iron cobalt boride (Fe5Co4B2) (I41/amd) was studied in r²SCAN, where its misfit strain for the best simple symmetry-preserving match to GaAs(001) equals 1.2 %.
Within r²SCAN+rVV10, cubic BaF2(110) on top of monoclinic InNbO4(110), fit 2 is found to have a work of separation (WoS) of 0.606 J/m^2, a minimum distance across the interface d_min of 2.14 Å and a dipole-induced potential shift at the interface of -2.00 eV.
Fm-3m KBr(100) on Pm-3m Na3OCl(100) was studied in r²SCAN+rVV10, where its work of separation (WoS) equals 0.726 J/m^2, its minimum distance across the interface d_min equals 2.59 Å and its dipole-induced potential shift at the interface equals -0.707 eV.
P63/mmc Sr(0001) on P63/mmc Nb2AlC(0001) was studied in r²SCAN+rVV10, where its work of separation (WoS) equals 2.08 J/m^2, its minimum distance across the interface d_min equals 3.14 Å and its work function of Sr minus that of Nb2AlC equals -1.96 eV.
Within r²SCAN+rVV10 with HSE06 band edges, trigonal BaMg2Sb2(0001) on top of rhombohedral Cs2O(0001) is found to have a valence band offset E_v(BaMg2Sb2) − E_v(Cs2O) of -0.575 eV and a conduction band offset E_c(BaMg2Sb2) − E_c(Cs2O) of -1.68 eV.
Within r²SCAN+rVV10 with HSE06 band edges, cubic Pt(111) deposited on cubic CdS(111)A (remark: this method failed a lab check: a barrier's change between two metals on one substrate) is found to have an n-type barrier height of 1.16 eV and a p-type barrier height of 0.945 eV. When Pt on CdS is measured, the Schottky barrier for electrons is 1.1 eV (300 K, n-type, highest reported value).
P42/mnm GeO2(110) on I-42d CuGaSe2(101) was studied in r²SCAN+rVV10, where its work of separation (WoS) equals 0.787 J/m^2, its minimum distance across the interface d_min equals 1.96 Å and its dipole-induced potential shift at the interface equals 0.601 eV.
Pm-3m SrTl(111) on Pm-3m LaB6(111) was studied in r²SCAN+rVV10, where its work of separation (WoS) equals 1.46 J/m^2, its minimum distance across the interface d_min equals 2.52 Å and its work function of SrTl minus that of LaB6 equals -0.434 eV.
Fm-3m Au(111) on Fm-3m RbI(100) was studied in r²SCAN+rVV10 (remark: this method failed a lab check: work of separation), where its work of separation (WoS) equals 0.458 J/m^2.
the ML BiOCl/Bi(0001) interface was studied in r²SCAN+rVV10, where its unrelaxed interfacial cleavage energy equals 0.267 J/m^2, its monolayer–substrate separation equals 2.96 Å, its work function Φ of the contact equals 4.14 eV and its vacuum level shift on adding the 2D layer equals 0.338 eV.
Within r²SCAN, the Er-Ru-Ir compound Er2RuIr (Fm-3m) is found to have a bulk modulus B_0 of 143 GPa.
cubic Al(110) deposited on orthorhombic NdScO3(100) was studied in r²SCAN+rVV10 with HSE06 band edges (remark: this method failed a lab check: a barrier's change between two metals on one substrate; 4f levels left out), where its n-type barrier height equals 2.08 eV and its p-type barrier height equals 4.04 eV.
cubic CuAu3(100) on top of cubic SrTiO3(100) was studied in r²SCAN+rVV10 (remark: this method failed a lab check: work of separation), where its work of separation (WoS) equals 1.29 J/m^2.
Within r²SCAN, the Y-Hf-Al compound YHf8Al3 (P4/mmm) is found to have an atomic volume of 20.8 A^3/atom.
Within r²SCAN+rVV10 with HSE06 band edges, orthorhombic GdAlO3(110) on top of rhombohedral LaAlO3(10-11), fit 4 (remark: 4f levels left out) is found to have a valence band offset E_v(GdAlO3) − E_v(LaAlO3) of -0.106 eV and a conduction band offset E_c(GdAlO3) − E_c(LaAlO3) of 1.49 eV.
Within r²SCAN+rVV10, cubic KBr(110) on top of cubic AgI(110), fit 2 is found to have a work of separation (WoS) of 0.388 J/m^2, a minimum distance across the interface d_min of 2.70 Å and a dipole-induced potential shift at the interface of -1.38 eV.
Within r²SCAN+rVV10 with HSE06 band edges, cubic MgO(100) on top of orthorhombic FeAs2(101) is found to have a valence band offset E_v(MgO) − E_v(FeAs2) of -2.30 eV and a conduction band offset E_c(MgO) − E_c(FeAs2) of 3.07 eV.
La5P4Br (I4/m) was studied in r²SCAN+rVV10, where its magnetic moment equals 0.00 μ_B/atom.
Cr4Mn3Zn2GeSe3S5 (2-1-11) (P31m) was studied in r²SCAN, where its specific surface energy equals 0.49 J/m^2.
Within r²SCAN+rVV10, Pnma Ru4Si3(001) on P-3m1 MgBr2(0001) (remark: this method failed a lab check: work of separation) is found to have a work of separation (WoS) of 0.307 J/m^2.
Within HSE06, In2MgGeN4 (I-42m) is found to have a theoretical band-gap energy of 1.95 eV.
Within r²SCAN+rVV10, hexagonal WC(11-20) on top of hexagonal ZnO(11-20) is found to have a minimum distance across the interface d_min of 1.99 Å and a dipole-induced potential shift at the interface of -0.505 eV.
ZnIn2SnN4 (Pmn21) was studied in r²SCAN, where its atomic volume equals 14.5 A^3/atom.
Within r²SCAN+rVV10, trigonal MgCl2(0001) on top of hexagonal In2Se3(10-10) is found to have a work of separation (WoS) of 0.150 J/m^2, a minimum distance across the interface d_min of 3.52 Å and a dipole-induced potential shift at the interface of -0.116 eV.